DFT results

Formula & Symmetry & System & Functional & Remark & Result \\
\hline
W(110), with half a layer of O in threefold hollows (2×1), after adsorbing 10.6 Cl per nm² & - & reaction 1/2 Cl2(g) → Cl(surface), 1.13 nm² cell & RPBE//r2SCAN+rVV10 & r2SCAN+rVV10 missed its lab check; a rebuilt layer, which a real surface needn't reach & average reaction energy from zero to this coverage -1.09 eV; incremental reaction energy, averaged from 7.1 per nm² up to this coverage -0.68 eV \\
monoclinic HfO2 & P21/c, no. 14 & W interstitial (W_i), total magnetic moment 1 μB for q = +1 and 0 μB for q = 0 & DD-r2SCAN & the spin is unsure; the host also self-traps holes; such values missed their lab check & Eem^vert (h⁺ capture, initial q = 0) 4.13 eV; E_abs for hole photoemission to the valence band from q = +1 (vertical) 5.88 eV \\
reaction Co(Me-amd)2* → Co(CH3NC(CH2)NCH3)(Me-amd)* + H* on Si-terminated CoSi2(111) precovered with 8.1 Cl per nm² & - & 1.49 nm² cell, Me-amd: N,N'-dimethylacetamidinate & RPBE//rev-vdW-DF2 & the surface itself rearranges; the clean surface was searched harder than the layer; it binds differently on the clean surface & ΔETS relative to the clean surface (gas-phase reference for both) 3.45 eV \\
rutile SnO2 & - & interstitial Pd diffusion, path: the lowest for long-range travel along one line, charge +2 & HSE06 hybrid DFT & not checked against measurements & migration barrier 0.88 eV; migration volume (positive if pressure raises the barrier) 0.2 Å³; ∂Em/∂ε_biax in the (001) plane, tensile strain positive -30 meV/%; strain sensitivity of the diffusion (migration) barrier, ∂Em/∂ε, uniaxial stress along [100], tension positive -6 meV/% \\
step CH3CH(CH3)OH* → CH3CH(CH3)O* + H* on DMPD-precovered Ru(0001) (1.3 DMPD/nm²) & - & 1.59 nm² cell, dmpd: 2,4-dimethylpentadienyl & optB88-vdW//rev-vdW-DF2 & the same calculation in rev-vdW-DF2 missed its lab check on clean surfaces' barriers; any barrier to entering the layer is left out & ETS relative to the gas-phase reactant -0.23 eV \\
gaseous AsMe2(OtBu) & - & name: (tert-butoxy)dimethylarsine & ωB97M-V without VV10//ωB97X-D3(BJ) & - & magnitude of the dipole moment 0.55 D \\
cubic Ta & Im-3m, no. 229 & Ta-site Cr impurity at the screw dislocation (b = 1/2⟨111⟩), b = 1/2⟨111⟩, line direction ⟨111⟩, defect spacing of 8.5 Å along the line & r2SCAN on PBEsol geometries & this method missed its lab check & dislocation binding energy Eb (Eb > 0 means attraction) 0.03 eV \\
Bi_3/MgO(100) (clean surface) & - & lowest total energy among the structures sampled, no cluster-surface reaction & rev-vdW-DF2 & the same calculation in r2SCAN+rVV10 missed its lab check; the flat form isn't level & energy per atom to break the cluster up completely into isolated adatoms on the surface 1.52 eV; energy to remove one atom from the cluster as an isolated adatom 2.12 eV; Eb = (E_slab + n E_atom − E_cluster/slab)/n 2.04 eV \\
dissociation of adsorbed CHOH into adsorbed HCO and H on the Si/Ti-terminated Ti5Si3(0001) surface & - & - & optB88-vdW//rev-vdW-DF2 & the same calculation in rev-vdW-DF2 missed its lab check; the program warned about an electronic state & forward barrier Ea,fwd, referenced to the adsorbed reactant 0.63 eV \\
amorphous In-Ga-Zn oxide (In:Ga:Zn = 2:1:3) & - & Ga atom (bonded to 4 O at 1.82 to 1.89 Å) (the higher in coupling of 2 such), defect-free, quenched sample 3 & LAK on r2SCAN geometries & such values missed their lab check; a learned potential made the glass & ⁷¹Ga quadrupolar coupling constant C_Q -11.7 MHz \\
single layer of SnS-type SnGeSSe with Ge and Se in the upper sublayer and Sn and S in the lower sublayer & - & undistorted form, lattice and atoms fully relaxed & DFT-LDA & not checked against measurements & energy referenced to the polar state 10.96 meV per 4-atom cell \\
Ga1 N1 & - & defect pair of Ge substituting for Ga and Li substituting for Ga (GeGa–LiGa), charge 0, spin 1/2, about Cs symmetry, nucleus: N with 4 Ga at 1.94 to 1.96 Å, 2.99 Å from the atom with the most spin, mean of 2 alike & HSE06 hybrid DFT & - & smallest-magnitude principal value of the ¹⁴N hyperfine tensor 1.68 MHz; ¹⁴N A-tensor eigenvalue of intermediate magnitude 1.72 MHz; largest-magnitude principal value of the ¹⁴N hyperfine tensor 9.21 MHz; core polarisation term of the ¹⁴N isotropic HFCC -2.39 MHz \\
Al(CH3CH(CH2)CH3)2F* → Al(CH3CH(CH2)CH3)2* + F* on the Al-terminated D0₂₃ ZrAl3(110) surface & - & - & harmonic transition-state theory on RPBE//rev-vdW-DF2 & - & log10(kf/s⁻¹) at 200 °C 9.5; log10(kf/s⁻¹) at 300 °C 10.1; log10(kf/s⁻¹) at 400 °C 10.6; base-10 logarithm of the per-site reverse rate constant in s⁻¹ at 300 °C and unit coverages 10.9; common logarithm of the reaction probability per molecule striking the surface from the gas at 300 °C -5.6 \\
cluster of 2 tungsten atoms on bare Si0.5Ge0.5(100) p(2×2) with buckled (asymmetric) dimers & - & lowest-energy configuration found, surface reaction allowed & r2SCAN+rVV10 & this method missed its lab check; it reacts with the surface, and a lower structure may well be missing & formation energy per atom with respect to bulk metal 2.24 eV; Eb = (E_slab + n E_atom − E_cluster/slab)/n 6.12 eV \\
Si vacancy near the interface of a Hf0.5Zr0.5O2/SiO2 stack on Si(001) & - & at a depth of 1.7 Å in the Si from interface 1, between its upper (001) surface and SiO2, site bound to 4 Si & HSE06 hybrid DFT & one site in one model; one charge is only metastable; a nearby site is lower; a lower state of another sort isn't counted; the defect moves or rebonds away from this site; includes a wider rearrangement of the stack; this method missed its lab check & E(+2/+1) − EV, with EV of Si -0.04 eV; separation of the Si conduction-band bottom from the +2/+1 charge-state transition level, E_CBM − ε 1.16 eV; (+2/+1) charge transition level above the VBM of amorphous SiO2 3.93 eV; conduction band minimum of amorphous SiO2 minus the (+2/+1) charge transition level 3.54 eV; (+2/+1) charge transition level above the VBM of amorphous Hf0.5Zr0.5O2 3.07 eV; conduction band minimum of amorphous Hf0.5Zr0.5O2 minus the (+2/+1) charge transition level 2.24 eV \\
diamond-cubic Ge & Fd-3m & As on Ge's site next to Ga on Ge's site, in its lowest form at each charge & r2SCAN meta-GGA & - & lowest eigenvalue of the elastic dipole tensor in charge state 0 (positive for lattice expansion) 0.4 eV; intermediate principal elastic dipole component, charge 0 (sign convention: positive = expansive) 0.7 eV; elastic dipole tensor, max. principal value (q = 0, > 0 for expansion) 0.7 eV \\